First-principles data

With LDA, we obtain for rhombohedral titanium selenide (Ti2Se3) (R-3m, no. 166) an enthalpy of formation of -1.1 eV per atom.
Calculations on orthorhombic Ta-Nb-Mo compound TaNb5Mo6 (Immm, no. 71) with r²SCAN yield an enthalpy of formation of -0.1 eV per atom.
With LDA, we obtain for SnSSe (Pbcm) an enthalpy of formation of -0.2 eV per atom.
Calculations on Cs2TlAlCl6 (Fm-3m) with PET-OMAD-S+D3(BJ) (machine-learned potential) yield an enthalpy of formation of -1.8 eV per atom.
Calculations on CdHfN2 (I41/amd) with LDA (remark: doubtful: it includes the strain energy of another functional's geometry) yield an enthalpy of formation of -1.0 eV per atom.
Calculations on monoclinic potassium cerium copper sulfide (K2CeCu2S4) (C2/m, no. 12) with HSE06 yield an enthalpy of formation of -1.3 eV per atom.
With r²SCAN, we obtain for cubic Pt-Pd compound Pt7Pd (Fm-3m, no. 225) an enthalpy of formation of 0.0 eV per atom.
With r2SCAN+rVV10, we obtain for trigonal Co-Ni-Cu-Sn compound CoNi8CuSn2 (P3m1, no. 156) an enthalpy of formation of 0.0 eV per atom.
With PBEsol, we obtain for orthorhombic silver zinc chloride (Ag2ZnCl4) (Aem2, no. 39) an enthalpy of formation of -0.7 eV per atom.
Calculations on WV2S4Se2 (P3m1) with r2SCAN+D3(BJ) yield an enthalpy of formation of -0.9 eV per atom.
With r²SCAN, we obtain for tetragonal Nb-Rh-Ga-Bi compound Nb2Rh2GaBi (I-42d, no. 122) an enthalpy of formation of -0.4 eV per atom.
Calculations on orthorhombic Rb2SiAsP (Ima2, no. 46) with HSE06 yield an enthalpy of formation of -0.5 eV per atom.
Calculations on Ca4TaNbO9 (P3c1) with r²SCAN yield an enthalpy of formation of -3.3 eV per atom.
Calculations on rhombohedral MgCd3S2Se2 (R3m, no. 160) with LAK (remark: doubtful: it includes the strain energy of another functional's geometry) yield an enthalpy of formation of -1.0 eV per atom.
With r2SCAN+rVV10, we obtain for monoclinic barium gold hafnium sulfide (Ba2Au2HfS5) (C2/m, no. 12) (remark: doubtful: this method may have relaxed the cell to another structure than the given one) an enthalpy of formation of -1.5 eV per atom.
Calculations on monoclinic lanthanum scandium phosphide (La5ScP6) (C2/m, no. 12) with PBEsol yield an enthalpy of formation of -1.5 eV per atom.
Calculations on orthorhombic Sc-Ta-Ru compound ScTaRu (Pmmm, no. 47) with PET-OMat-S (machine-learned potential) yield an enthalpy of formation of -0.3 eV per atom.
With SCAN+rVV10, we obtain for trigonal magnesium mercury sulfide (MgHg2S3) (P-3m1, no. 164) an enthalpy of formation of -0.6 eV per atom.
With PET-OMAD-S (machine-learned potential), we obtain for InB3N4 (R3m) an enthalpy of formation of -0.4 eV per atom.
With PBEsol, we obtain for hexagonal vanadium nickel germanide (VNi6Ge6) (P6/mmm, no. 191) an enthalpy of formation of -0.3 eV per atom.
With PET-OMAD-S (machine-learned potential), we obtain for tetragonal strontium silver sulfide (SrAg2S2) (I4/mmm, no. 139) an enthalpy of formation of -0.8 eV per atom.
With RPA@r2SCAN, we obtain for Ni4Al (I4/m) an enthalpy of formation of -0.3 eV per atom.
Calculations on orthorhombic Rh-Pt-Cu-Al compound RhPtCu2Al2 (Fmm2, no. 42) with r²SCAN yield an enthalpy of formation of -0.2 eV per atom.
Calculations on InCuGa2Te4 (I-42m) with PBEsol yield an enthalpy of formation of -0.1 eV per atom.